| Formula | System | Method | Remark | Result |
|---|---|---|---|---|
| amorphous-phase MgSiO₃ | reaction Si-O + H2O → Si-OH + H-O of one molecule with one Si-O bond, one bond chosen as representative, 1.62 Å long, coordination 4 O at the attacked Si and 2 Si at the leaving O, angle at that O 122° | transition-state theory on r2SCAN+rVV10 | not checked against measurements; a learned potential made the glass; other bonds change too; may be several orders of magnitude too high; the search is unsure in glasses with a metal; the highest of 2 saddles; rough, as the saddle's unstable mode wasn't resolved; the attacked bond doesn't fully break; no tunnelling or back reaction | log10 of the number of reactions per bond per second at 25 °C when equilibrated with the gas at 1 bar -15.0 |
| amorphous In-Ga-Zn oxide (In:Ga:Zn = 1:3:6) | O atom (bonded to 1 Ga and 3 Zn; 2.34 Å from the defect) at interstitial H (charge -1; as a hydroxyl; nearest metals Zn at 2.4 Å, Ga at 2.4 Å, Zn at 2.6 Å, Ga at 2.9 Å and Zn at 3.2 Å) | LAK on r2SCAN geometries | such values missed their lab check; a learned potential made the glass; it may ionize in a larger cell; metals trap two of the electrons, and in HSE06 such forms are almost never as stable as charge +1 | ¹⁷O NMR quadrupolar coupling parameter C_Q -2.17 MHz |